Simulation summary

## K2SmHoTe4 (space group P2/m, no. 10)
r2SCAN+rVV10 shifted to the HSE06 gap results
long-wavelength refractive index: 2.51
high-frequency dielectric constant: 6.30
refractive index n (λ = 589 nm): 2.83
birefringence in the long-wavelength limit: 0.182
birefringence at a wavelength of 589 nm: 0.338
photon energy at which the direct absorption coefficient reaches 1 μm⁻¹: 2.75 eV

## Pd5Bi6 (space group Immm, no. 71)
r2SCAN results
bandwidth of hyperbolic dispersion: 0.00 eV
average interband contribution to Im(ε) in the 800–2500 nm range: 43

## Li2MgSnBr6 (space group R3, no. 146)
r2SCAN+rVV10 results
energy separation between the two highest valence bands: 0.93 eV

## Sr4Ag3In (space group Pmm2, no. 25)
r2SCAN results
bulk modulus B: 29 GPa

## La3Ir2Ge4 (space group C2/m, no. 12)
r2SCAN results
avg. Bader vol. (La): 22.0 Å³
avg. Bader vol. (Ir): 26.9 Å³
avg. Bader vol. (Ge): 21.8 Å³

## Ni2AuGe4 (space group R-3m)
r2SCAN results
average volume per atom: 16 Å^3/atom

## Sc3Ru2PdSn3 (space group P-62m, no. 189)
r2SCAN results
Sc 3d projected DOS at the Fermi level (states/eV per Sc atom): 0.75
Ru 4d projected DOS at the Fermi level (states/eV per Ru atom): 0.98
Pd 4d projected DOS at the Fermi level (states/eV per Pd atom): 0.17
Sn 5s projected DOS at the Fermi level (states/eV per Sn atom): 0.019
Sn 5p projected DOS at the Fermi level (states/eV per Sn atom): 0.48

## InGa2Sn2 (space group I4/mmm, no. 139)
r2SCAN results
Im ε_inter at ħω = 0.5 eV: 50
Im ε_inter at ħω = 0.75 eV: 80
Im ε_inter at ħω = 1 eV: 53
Im ε_inter at ħω = 1.25 eV: 51
Im ε_inter at ħω = 1.5 eV: 39
Im ε_inter at ħω = 2 eV: 43

## Mg6Sn5Bi (space group Immm, no. 71)
r2SCAN results
CIELAB lightness: 86
colour parameter a*: 0.00
CIELAB b* (+ yellow, − blue): -1
C* (CIELAB color): 1

## DyPdIn (space group P-62m)
r2SCAN results
Dy 5d electron count per atom (filled states): 2.0
occupied Dy 5d band center relative to the Fermi level: -2.30 eV
Pd 4d electron count per atom (filled states): 9.3
occupied Pd 4d band center relative to the Fermi level: -3.35 eV
In 5s electron count per atom (filled states): 1.1
occupied In 5s band center relative to the Fermi level: -5.82 eV

## C3H7NO2 (space group Pna21)
r2SCAN+rVV10 results
m_e*: 6.50 m_e

## Sr2MgAl (space group Fm-3m, no. 225)
r2SCAN results
average volume per atom: 33 Å^3/atom

## YPdCuSn2 (space group I-4m2, no. 119)
r2SCAN results
electronic DOS at the Fermi energy: 0.35 per eV per atom

## Mg2Ni4Si3 (space group Cmce, no. 64)
r2SCAN results
electronic DOS at the Fermi energy: 0.41 per eV per atom

## Tl4Bi2S5 (space group Pnma, no. 62)
r2SCAN+rVV10 results
formation enthalpy: -0.5 eV atom⁻¹

## Tl3Sc2VS6 (space group C2/m, no. 12)
r2SCAN results
electron mass 4° off the [101] direction: 0.73 m_e
electron effective mass along the b axis: 2.2 m_e
electron mass 6° off the [10−1] direction: 6.5 m_e

## LiLaGe2 (space group Pnma, no. 62)
r2SCAN results
CIELAB lightness: 73
colour parameter a*: 1
CIELAB b* (+ yellow, − blue): -3
C* (CIELAB color): 3

## BaSrCdAs2 (space group Cmc21, no. 36)
r2SCAN with spin–orbit coupling results
spin-orbit split-off energy: 0.23 eV
VB spin splitting: 0.00 meV
valence-band spin-splitting strength α_v: 0.15 eV Å
conduction-electron spin splitting: 0.00 meV

## Np(BF4)3 (space group P63/m, no. 176)
r2SCAN+U results
magnetic moment: 0.2 μ_B/atom

## Y4TeSe3 (space group P63/mmc, no. 194)
r2SCAN+rVV10 results
unscreened free-carrier plasma energy ħω_p: 2.72 eV
minimum unscreened ħω_p over polarizations: 2.13 eV
lowest volume plasmon energy E_p: 15.43 eV
−ε_1/ε_2 at 633 nm: 1.8
solar absorptivity of the opaque material: 38 %
visible transmittance T_vis at a film thickness of 10 nm: 70 %

## Hf2CoAl8 (space group P4/mmm, no. 123)
r2SCAN results
CIELAB lightness: 76
colour parameter a*: 3
CIELAB b* (+ yellow, − blue): 0.00
C* (CIELAB color): 3

## UHg2 (space group P6/mmm, no. 191)
r2SCAN results
ε_1 at 633 nm: -4.3
imaginary part of the dielectric function at 633 nm: 28

## ScThI6 (space group P-31m)
r2SCAN+rVV10 shifted to the HSE06 gap results
computed absorption onset energy minus bandgap: 0.06 eV
photon energy at which the direct absorption coefficient reaches 10 μm⁻¹: 1.50 eV
589 nm absorption coefficient due to k-conserving transitions: 1.6 per μm
ideal solar cell efficiency η (thickness L = 0.5 μm, direct absorption): 21.3 %

## HfCr3Ge2 (space group P63/mmc, no. 194)
r2SCAN results
Im ε_inter at ħω = 0.5 eV: 30
Im ε_inter at ħω = 0.75 eV: 28
Im ε_inter at ħω = 1 eV: 33
Im ε_inter at ħω = 1.25 eV: 33
Im ε_inter at ħω = 1.5 eV: 25
Im ε_inter at ħω = 2 eV: 27

## HgMn(SeCN)4 (space group I-4)
r2SCAN results
m_n* parallel to the (001) plane: 1.5 m_e
effective electron mass in the c direction: 2.2 m_e

## SrCa5P4 (space group C2/m)
r2SCAN+rVV10 results
nearest-neighbour Ca–P distance: 2.74 angstrom
nearest-neighbour Sr–P distance: 3.07 angstrom

## K3SnSe3 (space group P21/c)
r2SCAN+rVV10 results
bulk modulus B: 20 GPa

## Li5I4Br (space group P3m1, no. 156)
r2SCAN+rVV10 results
I 5p electron count per atom (filled states): 5.7
normalized first moment of the occupied I 5p projected density of states about the VBM: -1.17 eV
Br 4p electron count per atom (filled states): 5.7
normalized first moment of the occupied Br 4p projected density of states about the VBM: -1.96 eV

## Tl2CoF4 (space group C2/m, no. 12)
HSE06 results
computed min. direct gap: 3.95 eV
bandgap calculated with spin–orbit coupling (SOC): 3.73 eV

## Li2Fe2TiO5 (space group P1, no. 1)
r2SCAN+U results
avg. Bader vol. (Li): 2.8 Å³
avg. Bader vol. (Fe): 8.9 Å³
avg. Bader vol. (Ti): 6.9 Å³
avg. Bader vol. (O): 12.4 Å³

## RbHg2BSe4 (space group I222, no. 23)
r2SCAN+rVV10 results
nearest-neighbour B–Se distance: 2.08 angstrom
nearest-neighbour Hg–Se distance: 2.51 angstrom
nearest-neighbour Rb–Se distance: 3.48 angstrom

## Zn2Ni3O8 (space group P63mc, no. 186)
r2SCAN+U shifted to the HSE06 gap results
index of refraction at 589 nm for light polarized perpendicular to the c-axis: 3.72
refractive index n in the crystallographic c direction at λ = 589 nm: 3.33